DFT results

an O vacancy with added H and OH near the interface of amorphous SiO2 on amorphous InGaZnO4 (model 2) (a-SiO2 side of interface 1, d = 1.7 Å) was studied in HSE06 hybrid DFT (remark: one site in one model; a lower structure may be missing; not checked against measurements), where its binding energy (positive if bound) relative to a free H atom and a free OH radical (charge 0 before and after) equals 7.91 eV and its binding energy (positive if bound) relative to a free H atom and a free OH radical (Fermi level at the CBM of amorphous InGaZnO4) equals 7.91 eV.